Calculated properties

Cu4Pt7Ni (P-3m1) by r²SCAN -> resistivity times mean free path along worst axis 22.3 ×10⁻¹⁶ Ω m², spin polarisation of current 4 %
CeLiClF4 (C2/m) by r2SCAN+SOC -> valence spin splitting 0.00 meV, valence spin splitting coefficient α 0.00 eV Å, conduction spin splitting 0.00 meV, conduction spin splitting coefficient α 0.00 eV Å